tetradymite-type Sb2SeTe2, gold atom occupying an antimony lattice site, 1 out of 14 by rVV10 => theoretical electronic gap between occupied and empty levels 0.000 eV
ε-Cu3Sn (Pmmn), (001) surface, 4.8 Å film by DFT-PBEsol (remark: doubtful) => density of states within about 0.2 eV of the Fermi energy 0.342 states/eV per atom
CsAsH2(010) (Cm), slab thickness = 5.9 Å by WC => electron affinity 0.95 eV
Mn3Sb2 (R-3m), (10-11) surface, 13.4 Å film by SevenNet-l3i5 (machine-learned potential) => γ_surf 0.85 J m-2
Al2Te2ClI (Cm), neutral missing tellurium atom (site 2 of 2), pure-element reservoirs, 36-atom supercell by r²SCAN+D3(BJ) => formation energy 2.84 eV
RaN2(010) (C2/c), slab thickness = 4.5 Å by rMS-RPBEl (remark: doubtful: it includes the strain energy of another functional's geometry) => γ_surf 0.49 J m-2
AgCsBr2, (100) slab, approx. thickness 10 Å, Cu instead of the outermost Ag by DFT-HSE06 => electron affinity 2.46 eV
InLaOSe2 (Aem2), neutral missing lanthanum atom, pure-element reservoirs, 30-atom supercell by DFT-HSE06 (remark: doubtful: it includes the strain energy of another functional's geometry) => formation energy 12.15 eV